Calculated properties

crystal; space group; lab value; functional; shear modulus μ [GPa]; elastic modulus [GPa]
Hf2Se3; P63/mmc; -; r2SCAN+rVV10; 23; 58
Y3Al4Si5; R-3m; -; r2SCAN meta-GGA; 48; 120
Li3Ni2; R-3m; -; DFT (PBEsol); 30; 75
Y2OsPtAl2; Pmc21; -; r2SCAN meta-GGA; 38; 104
PbNiO2; Imma; -; r2SCAN meta-GGA; 37; 100
ZrTi2Ru3; Cmmm; -; r2SCAN meta-GGA; 105; 270
Mn2Ga2Se5; P-3m1; -; r2SCAN+rVV10; 22; 56
AlCr2VO6; R3; -; r2SCAN meta-GGA; 108; 281
vanadium tetrafluoride; Pmna; -; r2SCAN+U+rVV10; 22; 53
PdPtSe2; P21/c; -; r2SCAN meta-GGA; 31; 85
RbNb4O10; P-1; -; r2SCAN meta-GGA; 22; 55
Nb3Re2Sn2; I4/mmm; -; r2SCAN meta-GGA; 73.8; 191
baddeleyite-type titania; -; TiO2 (phase not stated): shear modulus = 115 GPa, Young's modulus = 290 GPa (ceramic); r2SCAN meta-GGA; 99; 251
Ac6AsS5; P63/mmc; -; r2SCAN meta-GGA; 36; 93
W2GaGeSi2; Aem2; -; r2SCAN meta-GGA; 157; 375
RuTeSe; P213; -; r2SCAN+rVV10; 93; 227